Calculated properties

formula	space group	system	functional	remark	result
TaV₂ Laves phase	#227	Zr_Ta center, 1 in 8	PET-MAD-S 1.6 (machine-learned potential)	-	substitutional energy 0.7 eV
WMoS₃Se	-	two-dimensional structure	rev-vdW-DF2	doubtful	conduction band minimum below the vacuum level 4.3 eV